DFT results

beta-AuTi3 (Pm-3n, no. 223) by N12 → lowest q = 0 optical phonon frequency ν_opt (minus sign if imaginary) 100.2 cm-1
tetragonal Pb2Co (I4/mcm, no. 140), at the lattice parameters of CoSn2 by r²SCAN → lowest q = 0 optical phonon frequency ν_opt (minus sign if imaginary) 89.09 cm-1
In2Al2P3As (R3m), -1.5% biaxial strain in the (0001) plane by PET-OMAD-S (machine-learned potential) → lowest q = 0 optical phonon frequency ν_opt (minus sign if imaginary) 35.89 cm-1
Al2PAs (R3m) by GFN1-xTB (tight binding) → lowest q = 0 optical phonon frequency ν_opt (minus sign if imaginary) 66.73 cm-1
tetragonal PdHf (P4/nmm, no. 129) by r²SCAN → lowest q = 0 optical phonon frequency ν_opt (minus sign if imaginary) 104.9 cm-1
tetragonal TiGe2 (I4/mmm, no. 139), at the lattice parameters of MoGe2 by r²SCAN → lowest q = 0 optical phonon frequency ν_opt (minus sign if imaginary) 148.9 cm-1
rhombohedral Al2PtBa2 (R-3m, no. 166) by MACE-MPA-0 (machine-learned potential) → lowest q = 0 optical phonon frequency ν_opt (minus sign if imaginary) 42.68 cm-1
cubic RhTiLiSi (F-43m, no. 216) by PBEsol → lowest q = 0 optical phonon frequency ν_opt (minus sign if imaginary) 247.2 cm-1, average electronic part of the relative permittivity 19.25, long-wavelength refractive index n_∞ averaged over polarisation directions 4.388, Δn (n_e − n_o) 0.000